{"formula": "plutonium dodecaboride", "sg": "Fm3̄m, no. 225", "xc": "DFT-HSE06", "density of electronic states g(E) within roughly 0.4 eV on either side of the Fermi level [states/eV per atom]": 0.102, "spin polarization near the Fermi level [%]": 13.94, "largest atomic spin magnetic moment [Bohr magnetons]": 4.299}
{"formula": "CrRh₂Pb", "sg": "I4/mmm, no. 139", "case": "+2% (001) biaxial strain, out-of-plane dimension fixed", "xc": "TM", "density of electronic states g(E) within roughly 0.4 eV on either side of the Fermi level [states/eV per atom]": 0.621, "largest atomic spin magnetic moment [Bohr magnetons]": 3.113}
{"formula": "ZrMn₆GaPb₅", "sg": "P6̄m2, no. 187", "xc": "HISS", "remark": "not the ground state", "density of electronic states g(E) within roughly 0.4 eV on either side of the Fermi level [states/eV per atom]": 0.285, "spin polarization near the Fermi level [%]": -8.07, "largest atomic spin magnetic moment [Bohr magnetons]": 4.072}
{"formula": "FeSi5", "sg": "I4/mcm", "case": "-3% biaxial strain in the (001) plane, other dimensions held", "xc": "DFT-HSE06", "density of electronic states g(E) within roughly 0.4 eV on either side of the Fermi level [states/eV per atom]": 0.324, "ΔE vs. the undeformed cell [meV per atom]": 29.11, "average of the two in-plane principal stresses (tension taken as positive) [GPa]": -13.33}
{"formula": "Mn₂Co₃Pt₄Ni₃", "sg": "P2/m, no. 10", "case": "(001) plane strained biaxially by +4.5%", "xc": "DFT-r2SCAN", "density of electronic states g(E) within roughly 0.4 eV on either side of the Fermi level [states/eV per atom]": 0.814, "spin polarization near the Fermi level [%]": -56.27, "largest atomic spin magnetic moment [Bohr magnetons]": 3.725}
{"formula": "SrIr₂In₉", "sg": "P6/mmm, no. 191", "xc": "DFT-r2SCAN", "density of electronic states g(E) within roughly 0.4 eV on either side of the Fermi level [states/eV per atom]": 0.250}
{"formula": "CrAu₂", "sg": "I4/mmm, no. 139", "case": "+2.4% [001] uniaxial strain", "xc": "r2SCAN+rVV10", "density of electronic states g(E) within roughly 0.4 eV on either side of the Fermi level [states/eV per atom]": 0.504, "largest atomic spin magnetic moment [Bohr magnetons]": 3.767, "orbital moment of the most magnetic element [Bohr magnetons]": -0.040, "ΔE vs. the undeformed cell [meV per atom]": 4.037, "tension-positive uniaxial stress [GPa]": 3.151}
{"formula": "Pd₃Fe₇", "sg": "C2/m, no. 12", "case": "FM spin arrangement", "xc": "DFT-PBEsol", "density of electronic states g(E) within roughly 0.4 eV on either side of the Fermi level [states/eV per atom]": 1.023, "spin polarization near the Fermi level [%]": -48.31, "largest atomic spin magnetic moment [Bohr magnetons]": 2.749}
{"formula": "Mg5CrNi2O8", "sg": "P4/mmm", "xc": "DFT-HSE06", "density of electronic states g(E) within roughly 0.4 eV on either side of the Fermi level [states/eV per atom]": 0.059, "spin polarization near the Fermi level [%]": -51.05, "largest atomic spin magnetic moment [Bohr magnetons]": 3.234}
{"formula": "Y₂Hf₃NbRh₆", "sg": "I4mm, no. 107", "xc": "DFT-PBEsol", "density of electronic states g(E) within roughly 0.4 eV on either side of the Fermi level [states/eV per atom]": 0.854}
{"formula": "NiAg₂Cu₂Ir₂", "sg": "P1, no. 1", "case": "Cm ordered phase, 82% dissimilar pairs", "xc": "DFT-HSE06", "density of electronic states g(E) within roughly 0.4 eV on either side of the Fermi level [states/eV per atom]": 0.633}
{"formula": "GeGa₄Se₇", "sg": "P3̄m1, no. 164", "xc": "AM05", "density of electronic states g(E) within roughly 0.4 eV on either side of the Fermi level [states/eV per atom]": 0.234}
{"formula": "Al₃B₃Sb₄As₂", "sg": "P3m1, no. 156", "case": "(0001) plane strained biaxially by -0.8%", "xc": "DFT-HSE06", "density of electronic states g(E) within roughly 0.4 eV on either side of the Fermi level [states/eV per atom]": 0.052, "ΔE vs. the undeformed cell [meV per atom]": 1.440, "average of the two in-plane principal stresses (tension taken as positive) [GPa]": -1.361}
{"formula": "FeGa", "sg": "Pm3̄m, no. 221", "xc": "v2-sregTM", "density of electronic states g(E) within roughly 0.4 eV on either side of the Fermi level [states/eV per atom]": 1.061, "spin polarization near the Fermi level [%]": -69.27, "largest atomic spin magnetic moment [Bohr magnetons]": 0.720}
{"formula": "NiPdCu₄Zn₆", "sg": "I4/mmm, no. 139", "xc": "DFT-PBEsol", "density of electronic states g(E) within roughly 0.4 eV on either side of the Fermi level [states/eV per atom]": 0.326}
{"formula": "CuPdAu₇", "sg": "P312, no. 149", "xc": "AM05", "density of electronic states g(E) within roughly 0.4 eV on either side of the Fermi level [states/eV per atom]": 0.330}
{"formula": "IrRh3Pt12", "sg": "Imm2", "xc": "SCAN+rVV10", "density of electronic states g(E) within roughly 0.4 eV on either side of the Fermi level [states/eV per atom]": 1.479}
{"formula": "VPtS₃Se", "sg": "P3m1, no. 156", "case": "spin polarisation off", "xc": "DFT-r2SCAN", "density of electronic states g(E) within roughly 0.4 eV on either side of the Fermi level [states/eV per atom]": 0.439}
{"formula": "ordered Cd₀.₅Hg₀.₅Se", "sg": "Fd3̄m, no. 227", "xc": "DFT-HSE06", "density of electronic states g(E) within roughly 0.4 eV on either side of the Fermi level [states/eV per atom]": 0.313}
{"formula": "Fe₂CoMn₃", "sg": "P2/m, no. 10", "case": "P = 12 GPa", "xc": "AM05", "density of electronic states g(E) within roughly 0.4 eV on either side of the Fermi level [states/eV per atom]": 1.288, "largest atomic spin magnetic moment [Bohr magnetons]": 0.737}
{"formula": "Cu₂CaGeTe₄", "sg": "Ama2, no. 40", "xc": "GAM", "density of electronic states g(E) within roughly 0.4 eV on either side of the Fermi level [states/eV per atom]": 0.503}
{"formula": "Co₃Pt₅", "sg": "Cmmm, no. 65", "case": "FM spin arrangement", "xc": "SOGGA11", "density of electronic states g(E) within roughly 0.4 eV on either side of the Fermi level [states/eV per atom]": 1.313, "spin polarization near the Fermi level [%]": -49.59, "largest atomic spin magnetic moment [Bohr magnetons]": 1.977}
{"formula": "RuRh₂In₃", "sg": "I4/mmm, no. 139", "case": "(001) plane strained biaxially by +2.25%", "xc": "WC", "density of electronic states g(E) within roughly 0.4 eV on either side of the Fermi level [states/eV per atom]": 0.389}
{"formula": "MnFeCo₂₀Pt₂", "sg": "Amm2, no. 38", "xc": "DFT-PBEsol", "remark": "doubtful: the cells may be in different spin or electronic states, so their differences needn't come from the stated change", "density of electronic states g(E) within roughly 0.4 eV on either side of the Fermi level [states/eV per atom]": 1.155, "spin polarization near the Fermi level [%]": -30.41, "largest atomic spin magnetic moment [Bohr magnetons]": 2.377}
{"formula": "Ba₃Al₂GeSi", "sg": "C2/c, no. 15", "xc": "DFT-PBEsol", "density of electronic states g(E) within roughly 0.4 eV on either side of the Fermi level [states/eV per atom]": 0.526, "energy relative to the ordered Imm2 structure [meV per atom]": -0.225}
{"formula": "C₁₀H₆Br₂AgI₄N₂", "sg": "P1̄, no. 2", "case": "cell parameters taken from C₁₀H₆Br₂CuI₄N₂", "xc": "rVV10", "remark": "doubtful: a missing or small moment may come from starting with too little spin, or none", "density of electronic states g(E) within roughly 0.4 eV on either side of the Fermi level [states/eV per atom]": 0.119}
{"formula": "Sr₂AgHgBi₂", "sg": "P3m1, no. 156", "xc": "DFT-r2SCAN", "density of electronic states g(E) within roughly 0.4 eV on either side of the Fermi level [states/eV per atom]": 0.221}
{"formula": "TiWS₂Se₂", "sg": "P3̄m1, no. 164", "xc": "GFN1-xTB (tight binding)", "remark": "doubtful: it relaxed to a cell whose proportions differ from the given one's by over 8%", "density of electronic states g(E) within roughly 0.4 eV on either side of the Fermi level [states/eV per atom]": 0.618}
{"formula": "Ti₂TaMoGeSi", "sg": "Pm, no. 6", "case": "+3.6% shear deformation between [001] and [010]", "xc": "SCAN", "density of electronic states g(E) within roughly 0.4 eV on either side of the Fermi level [states/eV per atom]": 0.649}
{"formula": "LuMn₆Se₈", "sg": "Fm3̄m, no. 225", "case": "+1% [111] uniaxial strain", "xc": "DFT-PBEsol", "remark": "not the ground state", "density of electronic states g(E) within roughly 0.4 eV on either side of the Fermi level [states/eV per atom]": 0.894, "spin polarization near the Fermi level [%]": -63.93, "largest atomic spin magnetic moment [Bohr magnetons]": 3.924, "ΔE vs. the undeformed cell [meV per atom]": 0.163, "tension-positive uniaxial stress [GPa]": 0.221}
{"formula": "4Hb-TaSe2", "sg": "P63/mmc", "case": "+1.2% biaxial strain in the (10-10) plane", "xc": "r2SCAN+D3(BJ)", "density of electronic states g(E) within roughly 0.4 eV on either side of the Fermi level [states/eV per atom]": 0.537, "ΔE vs. the undeformed cell [meV per atom]": 1.923, "average of the two in-plane principal stresses (tension taken as positive) [GPa]": 1.218}
{"formula": "MgCoPtIn", "sg": "P4/mmm, no. 123", "xc": "DFT-PBEsol", "density of electronic states g(E) within roughly 0.4 eV on either side of the Fermi level [states/eV per atom]": 0.753}